Simulation summary

crystal & space group & case & functional & remark & result \\
\hline
Hg-Bi compound HgBi₂ & P-3m1 & (10-10) surface, 15.6 Å film & PBEsol & - & theoretical band gap 0.00 eV \\
Ti-Rh-Co-Ir compound Ti₃RhCo₅Ir₃ & P2/m & - & LDA & - & density of states within about 0.4 eV of the Fermi level 1.154 states/eV per atom \\
Mg-Ta-Ru compound MgTaRu₂ & Fm-3m & Hf dopant on a Ta site, 25% Hf & r2SCAN & doubtful: differences from other cells or methods may come from unequal k-meshes, smearings or other settings & density of states within about 0.4 eV of the Fermi level 0.762 states/eV per atom \\
V3AgS6 & R-3 & - & r2SCAN & - & density of states within about 0.2 eV of the Fermi level 0.681 states/eV per atom \\
Sr-Ir-Zn compound SrIr₂Zn & R-3m & Ni dopant on an Ir site, 1 in 16 & PBEsol+DMFT & - & largest lasting moment of a d shell in the paramagnet 0.080 μB; largest instantaneous moment of a d shell 0.954 μB \\
scandium aluminum germanide (ScAlGe) & P4/nmm & Ta dopant on a Sc site, 1 in 8 & HSE06 & - & density of states within about 0.4 eV of the Fermi level 0.351 states/eV per atom \\
Ti₄CO₅(100) & C2/m & 18.3 Å film & LDA+U & doubtful: it includes the strain energy of another functional's geometry & surface energy 0.92 J/m2 \\
Mg-Ru-Ga compound Mg₂RuGa₃ & R-3m & neutral Mg vacancy, 24-atom cell & SCAN+rVV10 & - & density of states within about 0.4 eV of the Fermi level 0.381 states/eV per atom \\
Ti-Pt-Al compound TiPt₂Al₄ & R-3m & (10-11) surface, 10.9 Å film & LDA & - & density of states within about 0.2 eV of the Fermi level 0.648 states/eV per atom; largest spin moment on one atom 0.001 μB \\
triclinic Ag₂Mo₂O₇ & - & Mg dopant on an Ag site (5-fold site), 1 in 8 & LDA & doubtful: it includes the strain energy of another functional's geometry & substitution energy -4.26 eV \\
Cs₂Y₂S₃Te(11-20) & P3m1 & 4.1 Å film & r2SCAN+D3(BJ) & - & electron affinity 2.05 eV \\
Ni-Au compound NiAu₄ & I4/m & (110) surface, 4.5 Å film & PBEsol & doubtful: the average over energy may be far from the value at the Fermi level itself, and can even change the other way & density of states within about 0.2 eV of the Fermi level 0.897 states/eV per atom \\
W-Mo-Al compound WMo₂Al & P4₂/mmc & - & vdW-DF2 & - & density of states within about 0.4 eV of the Fermi level 0.478 states/eV per atom \\
Hf-Ag-Zn compound HfAgZn & I4mm & neutral H interstitial defect, 27-atom cell, from the pure elements & vdW-DF-C09 & doubtful: it includes the strain energy of another functional's geometry & defect formation energy -0.45 eV \\
lanthanum osmium iodide (La₆OsI₁₀) & P-1 & - & HSE06 & - & theoretical widest gap near the Fermi level 1.582 eV; theoretical gap between filled and empty levels 0.821 eV \\
MnWO4 & Cmcm & neutral Mn interstitial, 36-atom cell, from the pure elements & HSE06 & not the ground state; doubtful: two programs disagree under PBEsol & defect formation energy 2.31 eV \\